Formula; System; Method; Remark; Relaxation volume for q = +3, EF at the VBM [Å3]; Relaxation volume for q = +3, EF at the CBM [Å3]
indium phosphide (InP); P(In)-Sn(In) pair, charge-state-specific ground-state geometry; HSE06; "the pair may not be bound; an unsure charge correction"; -8.7; 33.9